Computed values

HSE06 gives a (11-20)-oriented surface of Mg2S2Te3Zn3 [R3m] (6.3 Å thick) an E_vac − E_VBM of 6.1 eV.